Computed values

C2GeSnTi4 in P-6m2, substitutional Zn impurity at the Sn site (ZnSn), substituted fraction x = 1/4
functional: LDA
density of states within about 0.4 eV of the Fermi level: 0.416 states/eV per atom

LuPtSn(10-10) surface in P-62m, slab thickness = 19.1 Å
functional: HISS
density of states within about 0.2 eV of the Fermi level: 0.358 states/eV per atom

Mn2ReTa4W in Pmm2
functional: AM05
formation energy: -0.23 eV per atom

Ir4SiZn3 in I4/mmm, substitutional In impurity at the Zn site (InZn) (14-fold site), substituted fraction x = 1/12
functional: r²SCAN
density of states within about 0.4 eV of the Fermi level: 0.241 states/eV per atom